Calculated properties

Calculations on Be3CdSeTe3 (R3m) with HSE (remark: doubtful: it includes the strain energy of another functional's geometry) yield a formation enthalpy of -0.50 eV atom⁻¹. Calculations on rhombohedral Ca₂GeI₆ (R3̄m, #166) with HSE06+D3(BJ) yield a formation enthalpy of -1.64 eV atom⁻¹. Calculations on hexagonal TiPdSi (P6₃mc, #186) with r2SCAN-L yield a formation enthalpy of -0.64 eV atom⁻¹. Calculations on tetragonal Ba₂CaAu (P4/mmm, #123) with r²SCAN yield a formation enthalpy of -0.39 eV atom⁻¹. Calculations on tetragonal PbSnSe₂ (P4/mmm, #123) with r²SCAN yield a formation enthalpy of -0.54 eV atom⁻¹. Calculations on hexagonal Y₂PtPdP₂ (P6̄m2, #187) with mBEEF yield a formation enthalpy of -1.42 eV atom⁻¹. With MS0, we obtain for SrH4O2Cl2 (C2/m) a formation enthalpy of -1.58 eV atom⁻¹. Experiment gives SrH4O2Cl2 (C2/c) a formation enthalpy of -1438 kJ/mol, or -1.656 eV/atom (298 K). Calculations on monoclinic K₃RbSn₂As₄ (Cm, #8) with DFT-LDA (remark: doubtful: it includes the strain energy of another functional's geometry) yield a formation enthalpy of -0.40 eV atom⁻¹. Calculations on orthorhombic LuTiNO₂ (I2₁2₁2₁, #24) with r²SCAN yield a formation enthalpy of -2.95 eV atom⁻¹. Calculations on Be2CdHgSe4 (I-4) with PET-OMat-S (machine-learned potential) yield a formation enthalpy of -0.58 eV atom⁻¹. With vdW-DF3-opt2, we obtain for rhombohedral CsRb₂Na₃Bi₂ (R3̄m, #166) a formation enthalpy of -0.38 eV atom⁻¹. Calculations on monoclinic PtP₂ (C2/c, #15) with GGA-PBEsol yield a formation enthalpy of -0.63 eV atom⁻¹. Calculations on tetragonal BaLiN (I4mm, #107) with HSE yield a formation enthalpy of 0.11 eV atom⁻¹. Calculations on cubic PbCl₃ (Fm3̄m, #225) with PET-MAD-S 1.6 (machine-learned potential) yield a formation enthalpy of -0.96 eV atom⁻¹. Calculations on tetragonal HgAu₅Cu₂ (I4/mmm, #139) with HSE yield a formation enthalpy of -0.03 eV atom⁻¹. With OFR2, we obtain for orthorhombic Ru₂CuPtO₈ (Immm, #71) a formation enthalpy of -0.90 eV atom⁻¹.